Simulation summary

compound  space group  theory  result
HfSc2Zn3  P4/mmm  HSEsol  calculated band gap 0.00 eV
Ni7LiCu4  Pmm2  HSE06  net magnetization 0.41 μB per atom